Calculated properties

IO2F [P212121] by r2SCAN and r2SCAN+rVV10 (remark: signs depend on the cell's orientation) → clamped-ion electro-optic coefficient r63 1.67 pm/V, clamped-ion electro-optic coefficient r52 1.83 pm/V, clamped-ion electro-optic coefficient r41 1.50 pm/V
LaCoSeO6 [P312] by r2SCAN and r2SCAN+U (remark: signs depend on the cell's orientation) → clamped-ion electro-optic coefficient r22 -0.53 pm/V, clamped-ion electro-optic coefficient r41 0.00 pm/V
half-Heusler hafnium nickel stannide [F-43m, #216] by DFT (r2SCAN) (remark: signs depend on the cell's orientation) → clamped-ion electro-optic coefficient r41 1.63 pm/V